Computed values

When a pair made of O-site N and La-site Si (N_O–Si_La) in A-La2O3 (charge -1, spin 1/2, on the O site with 4 La at a mean 2.39 Å, about C1 symmetry, nucleus: La with 7 O at 2.41 to 2.94 Å, with the most spin) is calculated with hybrid DFT (HSE06) (remark: this charge is never the stable one; the cell is far too small for this state; the isotropic part lacks core polarization), the isotropic part of the ¹³⁹La hyperfine tensor is 36.3 MHz and the anisotropic ¹³⁹La hyperfine coupling constant b (A∥ = a + 2b) is 10.9 MHz.